1. ordered Si2.5Ge0.5N4 (space group Pm), +3% biaxial strain in the (001) plane: DFT-PBE harmonic mean of the directional hole effective masses 1.068 m_0, mean biaxial stress (tension positive) 11.93 GPa
2. Pt3Ni5Ge3Si5 (space group Pm), +1.5% biaxial strain in the (001) plane, other dimensions held: DFT-PBEsol mean nearest-neighbour distance 2.358 Å, min. Ni–1NN distance 2.254 Å, longest center-to-vertex distance in the Ni coordination polyhedron 3.015 Å
3. O5SbTa (space group I4mm): DFT-PBE (remark: without LO-TO splitting) highest optical phonon frequency at Γ 954 1/cm
4. BiIn6Sb (space group P-6m2): DFT-PBE enthalpy of formation 0.10 eV/atom
5. MnRb2Se2 (space group Ibam), on the lattice of Rb2MnS2: DFT-PBEsol theoretical band gap Eg 0.83 eV
6. Ga2Ge2Se5 (space group P-3m1): SevenNet-l3i5 (machine-learned potential) (remark: doubtful: it includes the strain energy of another functional's geometry) enthalpy of formation -0.32 eV/atom
7. Ge2PdRu (space group Pmc2_1): DFT-r2SCAN theoretical band gap Eg 0.00 eV
8. KScRu2O6 (space group I-42m): WC N(E) within ~0.2 eV of EF 0.681 states/eV per atom